DFT results

compound  system  functional  remark  result
dried a-SiO2 with strained, exposed Si atoms and 1.4 free OH groups per nm²  surface O atom (bonded to Si, and to C of the adsorbate; 1.2 Å below the adsorbate-free surface's top heavy atom) beside reacted benzaldehyde (inserted into a surface Si-O bond), adsorbed at an areal density of 0.69/nm²  r²SCAN ΔSCF on r²SCAN+rVV10 geometries  its lab check passed, but had no case like this; one small patch, and a learned potential made the glass; the surface is metastable, as it has a lower form; other products may be lower  core-level O 1s binding energy (from the vacuum level of the adsorbate-free surface, calibrated to one measured line) 537.77 eV; core-level O 1s binding-energy shift (relative to the substrate's own line) -0.40 eV; initial-state part of the O 1s shift (relative to the substrate's own line) -0.08 eV; final-state (screening) part of the O 1s shift (relative to the substrate's own line) -0.32 eV
hydroxylated (0001) surface of α-Al2O3 with a bridging OH density of 15.3 nm⁻²  surface O atom (bonded to H and Al, and to P of the adsorbate; donating 2 H bonds to O; 0.5 Å above the adsorbate-free surface's top heavy atom) beside intact adsorbed PF5, adsorbed at an areal density of 0.73/nm²  PBEsol ΔSCF on r²SCAN+rVV10 geometries  its lab check passed, but had no case like this; at best metastable, as a reacted form is lower; a bond of the surface opens  core-level O 1s binding energy (from the vacuum level of the adsorbate-free surface, calibrated to one measured line) 536.91 eV; core-level O 1s binding-energy shift (relative to the substrate's own line) 2.57 eV
amorphous HfO2 with 6.7 OH per nm²  surface O atom (bonded to H and Hf, and to Si of the adsorbate; 2.0 Å below the adsorbate-free surface's top heavy atom; one of 2 alike) beside intact adsorbed SiF4, coverage 0.84 per nm²  r²SCAN ΔSCF on r²SCAN+rVV10 geometries  its lab check passed, but had no case like this; one small patch, and a learned potential made the glass  core-level O 1s binding energy (from the vacuum level of the adsorbate-free surface, calibrated to one measured line) 536.86 eV; core-level O 1s binding-energy shift (relative to the substrate's own line) 2.51 eV; initial-state part of the O 1s shift (relative to the substrate's own line) 1.00 eV; final-state (screening) part of the O 1s shift (relative to the substrate's own line) 1.51 eV